Q: What does TASK give for interstitial oxygen near the HfO2/Ge(001) heterointerface (0.5 Å into the Ge from interface 1, the upper (001) face of Ge against HfO2, bonded to 2 Ge at charge +2, bonded to 1 Ge + 1 Hf at charge -2) (remark: one site in one model; one charge is only metastable; includes a wider rearrangement of the stack; the defect moves or rebonds away from this site; not converged with the cell's size; its depth differs with its charge; the same calculation in HSE06 missed its lab check)?
A: The energy of the 0/-1 charge transition level above the valence-band maximum of germanium is 1.19 eV.

Q: What does HISS give for SiO2/Ge(001) interface with a nearby oxygen vacancy (site in the amorphous SiO2 film, 2.8 Å off interface 2, CN = 2 (Si)) (remark: one site in one model; one charge is only metastable; the same calculation in HSE06 missed its lab check)?
A: The energy of the +1/0 charge transition level above the valence-band maximum of germanium is -1.65 eV.

Q: What does r²SCAN give for interstitial hydrogen near the GeO2/Ge(001) heterointerface (Δz = 2.5 Å into Ge from interface 2, 1 O bonded in the +1 state, 1 Ge in the -1 state) (remark: one site in one model; includes a wider rearrangement of the stack; not converged with the cell's size; its depth differs with its charge; the same calculation in HSE06 missed its lab check)?
A: The energy of the +1/-1 charge transition level above the valence-band maximum of germanium is 0.08 eV.